Task: estimate the HSE06 + spin-orbit coupling result for electron carriers in ZnIr2Se4 (space group Fd-3m).
Answer: Seebeck coefficient at 600 K and a carrier concentration of 1e+18 cm⁻³ -615 μV K⁻¹, Seebeck coefficient at 600 K and a carrier concentration of 1e+19 cm⁻³ -417 μV K⁻¹, Seebeck coefficient at 600 K and a carrier concentration of 1e+20 cm⁻³ -230 μV K⁻¹ and Seebeck coefficient at 600 K and a carrier concentration of 1e+21 cm⁻³ -103 μV K⁻¹

Task: estimate the HSE06 + spin-orbit coupling result for electron carriers in LiGaAs2O7 (space group C2).
Answer: Seebeck coefficient at 600 K and a carrier concentration of 1e+18 cm⁻³ -462 μV K⁻¹, Seebeck coefficient at 600 K and a carrier concentration of 1e+19 cm⁻³ -268 μV K⁻¹ and Seebeck coefficient at 600 K and a carrier concentration of 1e+20 cm⁻³ -102 μV K⁻¹

Q: What does r²SCAN + spin-orbit coupling give for electron carriers in ordered Hg0.5Zn0.5Te (space group Pmn21) (remark: The undoped crystal's own electrons and holes change the coefficient by 10 μV/K or more up to 10¹⁸ per cm³ at 900 K, and the second set's often at heavier doping and lower temperature too. Those values hang on the gap, and on giving electrons and holes the same relaxation time. r2SCAN usually makes a gap too narrow. HSE06 gives these bands a gap of 0.69 eV)?
A: The Seebeck coefficient at 600 K and a carrier concentration of 1e+18 cm⁻³ is -202 μV K⁻¹ and the Seebeck coefficient at 600 K and a carrier concentration of 1e+19 cm⁻³ is -84 μV K⁻¹.

Task: estimate the r²SCAN + spin-orbit coupling result for free holes in lithium orthoantimonate (space group P2/c).
Answer: Seebeck coefficient at 600 K and a carrier concentration of 1e+18 cm⁻³ 836 μV K⁻¹, Seebeck coefficient at 600 K and a carrier concentration of 1e+19 cm⁻³ 638 μV K⁻¹, Seebeck coefficient at 600 K and a carrier concentration of 1e+20 cm⁻³ 440 μV K⁻¹ and Seebeck coefficient at 600 K and a carrier concentration of 1e+21 cm⁻³ 244 μV K⁻¹

Task: estimate the r²SCAN + spin-orbit coupling result for electron carriers in BaGa2Sb2O7 (space group R32).
Answer: Seebeck coefficient at 600 K and a carrier concentration of 1e+18 cm⁻³ -672 μV K⁻¹, Seebeck coefficient at 600 K and a carrier concentration of 1e+19 cm⁻³ -473 μV K⁻¹, Seebeck coefficient at 600 K and a carrier concentration of 1e+20 cm⁻³ -275 μV K⁻¹ and Seebeck coefficient at 600 K and a carrier concentration of 1e+21 cm⁻³ -85 μV K⁻¹

Task: estimate the HSE06 + spin-orbit coupling result for electron carriers in Ta2PdS6 (space group C2/m).
Answer: Seebeck coefficient at 600 K and a carrier concentration of 1e+18 cm⁻³ 17 μV K⁻¹, Seebeck coefficient at 600 K and a carrier concentration of 1e+19 cm⁻³ -225 μV K⁻¹, Seebeck coefficient at 600 K and a carrier concentration of 1e+20 cm⁻³ -261 μV K⁻¹ and Seebeck coefficient at 600 K and a carrier concentration of 1e+21 cm⁻³ -73 μV K⁻¹

Q: What does r²SCAN + spin-orbit coupling give for electron carriers in Pt5GaP (space group P4/mmm) (remark: The undoped crystal's own electrons and holes change the coefficient by 10 μV/K or more up to 10²¹ per cm³ at 300 K, up to 10²¹ at 600 K and up to 10²¹ at 900 K, and the second set's often at heavier doping and lower temperature too. Those values hang on the overlap, and on giving electrons and holes the same relaxation time. r2SCAN can close a real gap. HSE06 gives these bands no gap)?
A: The Seebeck coefficient at 600 K and a carrier concentration of 1e+18 cm⁻³ is 0 μV K⁻¹, the Seebeck coefficient at 600 K and a carrier concentration of 1e+19 cm⁻³ is 0 μV K⁻¹, the Seebeck coefficient at 600 K and a carrier concentration of 1e+20 cm⁻³ is -1 μV K⁻¹ and the Seebeck coefficient at 600 K and a carrier concentration of 1e+21 cm⁻³ is -10 μV K⁻¹.

Q: What does HSE06 hybrid DFT give for electron carriers in TlSmS2 (space group R-3m)?
A: The Seebeck coefficient at 600 K and a carrier concentration of 1e+18 cm⁻³ is -725 μV K⁻¹, the Seebeck coefficient at 600 K and a carrier concentration of 1e+19 cm⁻³ is -527 μV K⁻¹, the Seebeck coefficient at 600 K and a carrier concentration of 1e+20 cm⁻³ is -330 μV K⁻¹ and the Seebeck coefficient at 600 K and a carrier concentration of 1e+21 cm⁻³ is -146 μV K⁻¹.